LAK run on BaBiLi2P (I4mm) (remark: doubtful: it includes the strain energy of another functional's geometry) finished: formation energy from the elements = -0.71 eV atom⁻¹
LDA run on Zr3PtAl3Si2 (P-62m) finished: formation energy from the elements = -0.87 eV atom⁻¹
r²SCAN run on CaSi2Al2 (P4/nmm) finished: formation energy from the elements = -0.18 eV atom⁻¹
GGA-PBEsol run on K2SrSnS4 (I-42m) finished: formation energy from the elements = -1.23 eV atom⁻¹
GGA-PBEsol run on CdCu2O4Zn (I-42m) finished: formation energy from the elements = -0.85 eV atom⁻¹
PBEsol+D3 run on HgSe2Te2Zn3 (P3m1) (remark: doubtful: it includes the strain energy of another functional's geometry) finished: formation energy from the elements = -0.35 eV atom⁻¹
r2SCAN+rVV10 run on NbSe7TeW3 (P3m1) (remark: doubtful: it includes the strain energy of another functional's geometry) finished: formation energy from the elements = -0.61 eV atom⁻¹
MACE-MPA-0 (machine-learned potential) run on CuPt (Pmma) finished: formation energy from the elements = -0.11 eV atom⁻¹
SevenNet-l3i5 (machine-learned potential) run on Cd2Hg2Se3Te (P3m1) finished: formation energy from the elements = -0.37 eV atom⁻¹
SCAN+rVV10 run on β-lutetium disilicate finished: formation energy from the elements = -3.57 eV atom⁻¹
MACE-MPA-0 (machine-learned potential) run on Mn2NbTa3 (Fmm2) finished: formation energy from the elements = -0.07 eV atom⁻¹
GGA-PBEsol run on CsH4KRb2 (Cmmm) finished: formation energy from the elements = -0.19 eV atom⁻¹
TPSS run on Al3AuHf3Si2 (P-62m) finished: formation energy from the elements = -0.54 eV atom⁻¹
MACE-MPA-0 (machine-learned potential) run on GaInO8Sb2 (P-1) finished: formation energy from the elements = -1.72 eV atom⁻¹
r²SCAN run on Br2KLi4N (R-3m) finished: formation energy from the elements = -1.15 eV atom⁻¹
GGA-PBEsol run on LiAsN2 (I-42d) finished: formation energy from the elements = -0.21 eV atom⁻¹
r²SCAN run on BaAg2Sn3 (P6/mmm) finished: formation energy from the elements = -0.28 eV atom⁻¹
r²SCAN run on AlC2Nb2 (Immm) finished: formation energy from the elements = -0.31 eV atom⁻¹
PET-OMat-S (machine-learned potential) run on Ir6WZr (P-6m2) finished: formation energy from the elements = -0.57 eV atom⁻¹
r²SCAN run on Ba2CaSe4Sn (P2/m) finished: formation energy from the elements = -1.83 eV atom⁻¹
RPA@r2SCAN run on GeNaP (R3m) finished: formation energy from the elements = -0.37 eV atom⁻¹
GGA-PBEsol run on FeMgO2 (P4/mmm) finished: formation energy from the elements = -1.77 eV atom⁻¹
LDA run on Ge2HgMgP4 (I-4) (remark: doubtful: it includes the strain energy of another functional's geometry) finished: formation energy from the elements = -0.16 eV atom⁻¹
r²SCAN run on GeO8SiSn2 (I-4m2) finished: formation energy from the elements = -1.99 eV atom⁻¹